First-principles data

Compound & Symmetry & Method & Result \\
\hline
Ca₄PtO₆ & R3̄c & r2SCAN shifted to the HSE06 gap & static refractive index n(0) 2.04; high-frequency dielectric constant 4.18; refractive index at 589 nm 2.09; static electronic birefringence 0.040; birefringence at a wavelength of 589 nm 0.044; Abbe number 29 \\
Li₃Sc₂PuS₆ & C2/m & r2SCAN shifted to the HSE06 gap & static refractive index n(0) 2.41; high-frequency dielectric constant 5.79; refractive index at 589 nm 2.59; static electronic birefringence 0.206; birefringence at a wavelength of 589 nm 0.312; direct-transition absorption onset at α = 1 × 10⁴ cm⁻¹ 2.40 eV \\
BeSnCl₄ & Pmn2₁ & r2SCAN+rVV10 shifted to the HSE06 gap & static refractive index n(0) 1.96; high-frequency dielectric constant 3.82; refractive index at 589 nm 2.02; static electronic birefringence 0.045; birefringence at a wavelength of 589 nm 0.043; Abbe number 19 \\
K₂CoTiS₄ & Fddd & r2SCAN+rVV10 shifted to the HSE06 gap & static refractive index n(0) 2.12; high-frequency dielectric constant 4.48; refractive index at 589 nm 2.24; static electronic birefringence 0.325; birefringence at a wavelength of 589 nm 0.459; direct-transition absorption onset at α = 1 × 10⁴ cm⁻¹ 2.73 eV \\
Rb₂Fe₂O(AsO₄)₂ & Pnma & r2SCAN+U shifted to the HSE06 gap & static refractive index n(0) 1.79; high-frequency dielectric constant 3.20; refractive index at 589 nm 1.84; static electronic birefringence 0.052; birefringence at a wavelength of 589 nm 0.069; Abbe number 21 \\
Sr₂TiSnO₆ & Fm3̄m & r2SCAN shifted to the HSE06 gap & static refractive index n(0) 2.02; high-frequency dielectric constant 4.07; refractive index at 589 nm 2.06; Abbe number 31; direct-transition absorption onset at α = 1 × 10⁴ cm⁻¹ 4.92 eV; calculated offset of the absorption onset above the band gap 0.07 eV \\
Fe₂Se₃S & Pm & r2SCAN shifted to the HSE06 gap & static refractive index n(0) 3.84; high-frequency dielectric constant 14.8; refractive index at 589 nm 5.21; static electronic birefringence 0.470; birefringence at a wavelength of 589 nm 0.815; direct-transition absorption onset at α = 1 × 10⁴ cm⁻¹ 1.99 eV \\
LaHBrCl & R3m & r2SCAN+rVV10 shifted to the HSE06 gap & static refractive index n(0) 1.98; high-frequency dielectric constant 3.91; refractive index at 589 nm 2.03; static electronic birefringence 0.101; birefringence at a wavelength of 589 nm 0.114; Abbe number 28 \\
Cs3CrF7 & Pbam & r2SCAN+U shifted to the HSE06 gap & static refractive index n(0) 1.56; high-frequency dielectric constant 2.45; refractive index at 589 nm 1.58; static electronic birefringence 0.006; birefringence at a wavelength of 589 nm 0.006; direct-transition absorption onset at α = 1 × 10⁴ cm⁻¹ 4.80 eV \\
PbUSn₂S₆ & R3 & r2SCAN+rVV10 shifted to the HSE06 gap & static refractive index n(0) 3.27; high-frequency dielectric constant 10.7; refractive index at 589 nm 4.02; static electronic birefringence 0.291; birefringence at a wavelength of 589 nm 0.696; direct-transition absorption onset at α = 1 × 10⁴ cm⁻¹ 1.54 eV \\
KNa₂NiO₂ & I4/mmm & r2SCAN shifted to the HSE06 gap & static refractive index n(0) 1.78; high-frequency dielectric constant 3.17; refractive index at 589 nm 1.84; static electronic birefringence 0.088; birefringence at a wavelength of 589 nm 0.104; Abbe number 17 \\
C₂H₁₀CeCl₃O₃ & P1̄ & r2SCAN+rVV10 shifted to the HSE06 gap & static refractive index n(0) 1.57; high-frequency dielectric constant 2.46; refractive index at 589 nm 1.58; static electronic birefringence 0.055; birefringence at a wavelength of 589 nm 0.057; Abbe number 78 \\